Within DFT-PBEsol, neutral V_Ag (next to 3 Ag, 1 Se and 3 Te) in Ag8SeTe3 (P1, no. 1) (24-atom simulation cell, with respect to the elemental phases) is found to have a formation energy of 0.25 eV. The (110) surface of TaCuZn2 (P4/mmm, no. 123) (5.9 Å thick film) was studied in DFT-r2SCAN, where its N(E) within ~0.2 eV of EF equals 0.553 states/eV per atom. Within DFT-PBEsol, Co3NiSi8 (C2/m) is found to have an a-axis lattice constant of 6.513 angstrom, a b lattice parameter of 3.760 angstrom and a c lattice constant of 12.51 angstrom. Within DFT-r2SCAN, the (0001) surface of Ta3W (R-3m, no. 166) (4.7 Å thick film) is found to have a calculated Eg of 0.00 eV.